Calculated properties

CuS [P42/mmc], at 10 GPa
functional: LDA
mean density of states in a window of roughly ±0.2 eV centred on EF: 0.337 states/eV per atom
average vF: 7.063 10⁵ m/s